At the DFT-PBEsol level, VTi2C3 (I4/mmm) shows a basal-plane ρλ of 11.90 10⁻¹⁶ Ω m², a ρλ along the c-axis of 11.35 10⁻¹⁶ Ω m², a Poisson's ratio from the Hill-averaged bulk and shear moduli of 0.211, an aggregate compressional wave velocity VP of 10.21 km s⁻¹, a polycrystalline transverse sound velocity of 6.180 km s⁻¹ and a Debye temperature ΘD from the average sound velocity of 960.6 K.
In experiments on unstrained ZnS (cubic, F-43m), the density is 4.087 g/cm³ (298 K). At the DFT-PBEsol level, zinc-blende ZnS ((001) in-plane biaxial strain of +1%) shows a volumetric mass density of 4.174 g/cm3, an average nearest-neighbour interatomic distance of 2.327 Å, a shortest S–X distance (X in the first shell) of 2.327 Å, a maximum first-shell bond length around sulfur of 2.327 Å and a strain component in the direction normal to (001) of -1.222 %.
At the DFT-PBE level, Al2MgO4 (R3m) ((0001) in-plane biaxial strain of -1.5%) shows an average electron effective mass of 0.38 m0.
At the DFT-PBEsol level, Bi2TiAlO6 (Amm2) (-1% uniaxial strain along [010]) shows a volume per atom of 11.8 Å³ per atom.
According to DFT-PBEsol, TaSiCSn (Pmm2) ((001) in-plane biaxial strain of -0.8%) has a maximum first-shell bond length around tin of 2.162 Å and a strain component in the direction normal to (001) of 0.422 %.
According to DFT-PBE, GaAlP2 (P-4m2) (+2% biaxial strain in the (001) plane) (remark: without LO-TO splitting) has an ω_max(Γ) of 414 cm^-1.
According to PBE+U, V2O (C222) has a calculated energy gap of 0.00 eV.
According to SevenNet-0 (machine-learned potential), PbNi4CaSi2 (P-6m2) has an isotropic shear modulus μ (Hill approximation) of 28.39 GPa, a modulus of elasticity (Hill average) of 75.90 GPa, a single-crystal elastic constant C11 of 159.7 GPa, a single-crystal elastic constant C12 of 90.12 GPa, a single-crystal elastic constant C13 of 46.10 GPa and a single-crystal elastic constant C33 of 80.70 GPa.